Simulation summary

r2SCAN meta-GGA predicts that interstitial Zn in cubic AlSb (zero net charge) has a d_Zn–Al (4 nearest Al) of 2.70 Å, a k<sub>stretch</sub>(Zn–Al) for the 4 nearest Al atoms of 1.8 eV/Å², a d_Zn–Sb (6 nearest Sb) of 3.14 Å and a k<sub>stretch</sub>(Zn–Sb) for the 6 nearest Sb atoms of 0.9 eV/Å².